Simulation summary

DFT-PBEsol run on ZrMoSiGe [Pmm2] finished: ΔHf = -0.35 eV atom⁻¹
r²SCAN+D3(BJ) run on In2Bi2Se5 [P-3m1] finished: ΔHf = -0.49 eV atom⁻¹
DFT (r2SCAN) run on Sr3Sc2Cu2O5Se2 [I4/mmm] finished: ΔHf = -2.64 eV atom⁻¹
DFT-PBEsol run on Sr4SSe3 [Pmmm] finished: ΔHf = -2.11 eV atom⁻¹
PET-OMAD-S (machine-learned potential) run on KLiZnSe2 [I-4m2] finished: ΔHf = -1.06 eV atom⁻¹
DFT (LDA) run on MnZnS2 [P-4m2] finished: ΔHf = -0.53 eV atom⁻¹
DFT-PBEsol run on PbCdSSe [C2/m] finished: ΔHf = -0.52 eV atom⁻¹
revTPSS run on Al3B2P3As2 [R3m] (remark: doubtful: it includes the strain energy of another functional's geometry) finished: ΔHf = -0.18 eV atom⁻¹
DFT-PBEsol run on KRb3Ag4Se4 [I4mm] finished: ΔHf = -0.63 eV atom⁻¹
SevenNet-l3i5 (machine-learned potential) run on Ba2Y2LiAg3 [I4mm] finished: ΔHf = -0.17 eV atom⁻¹
r²SCAN+SOC run on TlCu3S2 [C2/m] (remark: doubtful: it includes the strain energy of another functional's geometry) finished: ΔHf = -0.28 eV atom⁻¹; vs experiment: formation enthalpy = -145.8 kJ/mol, or -0.2519 eV/atom (298 K, EMF)
DFT (r2SCAN) run on MgCdZn4O6 [Pmm2] finished: ΔHf = -1.74 eV atom⁻¹
DFT-PBEsol run on HfPtSi [Imm2] finished: ΔHf = -1.11 eV atom⁻¹
PET-OMAD-S (machine-learned potential) run on AgAlC4P2N2 [Cmm2] finished: ΔHf = 0.74 eV atom⁻¹
hybrid DFT (HSE06) run on HfPt2Zn [P4/mmm] finished: ΔHf = -0.87 eV atom⁻¹
vdW-DF3-opt1 run on Pt2Cu3 [R-3m] finished: ΔHf = -0.11 eV atom⁻¹
hybrid DFT (HSE06) run on ZrGe2 [Cmcm] finished: ΔHf = -0.67 eV atom⁻¹
DFT-PBEsol run on La3YIn4O12 [Pm] finished: ΔHf = -2.57 eV atom⁻¹
DFT (LDA) run on Li2ZnIn2Se4S [Cm] (remark: doubtful: it includes the strain energy of another functional's geometry) finished: ΔHf = -0.83 eV atom⁻¹
vdW-DF-cx run on Rb2CdF6 [Fm-3m] finished: ΔHf = -2.08 eV atom⁻¹
AM05 run on Zr2PdAuCu2In2 [P-4m2] finished: ΔHf = -0.45 eV atom⁻¹
DFT-PBEsol run on TiRh5 [Cmmm] finished: ΔHf = -0.41 eV atom⁻¹
PET-MAD-S 1.6 (machine-learned potential) run on Be2SnGeP2As2 [C2] finished: ΔHf = -0.26 eV atom⁻¹
MACE-MPA-0 (machine-learned potential) run on Y4Si3Ge [Cm] finished: ΔHf = -0.86 eV atom⁻¹
rev-vdW-DF2 run on Y3Au2Ga [P4/mmm] (remark: doubtful: it includes the strain energy of another functional's geometry) finished: ΔHf = -0.83 eV atom⁻¹
DFT (r2SCAN) run on MgLaYAl [F-43m] finished: ΔHf = -0.31 eV atom⁻¹
PET-OMat-S (machine-learned potential) run on Sn3SeTe2 [Immm] finished: ΔHf = -0.33 eV atom⁻¹
DFT-PBEsol run on Sr2Ir2AlSi [P4mm] finished: ΔHf = -0.65 eV atom⁻¹
DFT-PBEsol run on NiPt5Rh2 [I4/mmm] finished: ΔHf = -0.02 eV atom⁻¹
RPA@r²SCAN run on CsBrCl2 [R-3m] (remark: doubtful: it includes the strain energy of another functional's geometry) finished: ΔHf = -1.30 eV atom⁻¹
r²SCAN+SOC run on Ti2W2CN [Imm2] finished: ΔHf = -0.59 eV atom⁻¹
RPA@r²SCAN run on KSbS2 [P-3m1] finished: ΔHf = -0.80 eV atom⁻¹